Task: estimate the LAK result for TiPd₅Sb (P4/mmm, No. 123).
Answer: density of states N(E) averaged over approximately EF ± 0.2 eV 0.435 states/eV per atom